Formula, Method, Remark, Result
the gas-phase protolysis ScCl3 + (CH3)2NNH2 → Sc(CH3N(CH3)NH)Cl2 + HCl, ωB97M-V//ωB97X-D3(BJ), this method missed its lab check on transition metals' reaction enthalpies, ΔH_r(T = 298 K) 11.1 kJ/mol; Gibbs free energy change for the reaction at 100 °C and 1 bar 19.8 kJ/mol; Gibbs free energy change for the reaction at 200 °C and 1 bar 22.2 kJ/mol; Gibbs free energy change for the reaction at 300 °C and 1 bar 24.5 kJ/mol; Gibbs free energy change for the reaction at 400 °C and 1 bar 26.6 kJ/mol
the gas-phase reaction HCHO → HCO + H, r2SCAN-D4//PBE0-D3(BJ), not checked against measurements, ΔH_r(T = 298 K) 351.9 kJ/mol
gas-phase reaction RhF6 → RhF4 + F2, r2SCAN+rVV10//PBE0-D3(BJ), not checked against measurements, ΔH_r(T = 298 K) 302.3 kJ/mol
gas-phase reaction Se(OiPr)2 + NH3 → Se(NH2)(OiPr) + iPrOH, CCSD(T)//PBE0-D3(BJ), not checked against measurements, 298 K reaction enthalpy 1.7 kJ/mol
the gas-phase reaction Mo((CH3)3CN)2(N(CH3)2)2 → Mo((CH3)3CN)2(N(CH3)2) + N(CH3)2, r2SCAN-D4//PBE0-D3(BJ), not checked against measurements, ΔH_r(T = 298 K) 297.8 kJ/mol
the gas-phase reaction Al(C2H5)2Cl → Al(C2H5)Cl + C2H5, optB88-vdW//PBE0-D3(BJ), not checked against measurements, ΔH_r(T = 298 K) 295.9 kJ/mol
gas-phase reaction GeMe4 + NH3 → GeMe3(NH2) + CH4, PBE0-D3(BJ), not checked against measurements, 298 K reaction enthalpy -21.2 kJ/mol; ΔS_rxn at 298 K and 1 bar 12 J/(mol K)
the gas-phase reaction Ti(N(CH3)2)4 → TiH(N(CH3)2)3 + CH3NCH2, ωB97M-V//PBE0-D3(BJ), not checked against measurements, ΔH_r(T = 298 K) 184.2 kJ/mol